First-principles data

Within RPBE//r2SCAN+rVV10, the ligand transfer F* + AlCl2(CH3) → Cl* + AlFCl(CH3), which hands Cl to a top Si atom (originally bonded to 3 O and 1 F) on non-crystalline SiO$_2$ with 4.1 F atoms per square nanometre (in-plane supercell area: 1.45 nm2) (remark: not checked against measurements; one patch of a glass that a learned potential made; the surface is metastable, as it has a lower form) is found to have a binding energy of the reactant on the surface before reaction (negative if bound) of 0.08 eV, a reaction energy from the separated reactants to the separated products of 0.29 eV, a reaction energy from the separated reactants to the adsorbed products, before desorption of 0.86 eV and an E$_{des}$(product) of -0.56 eV.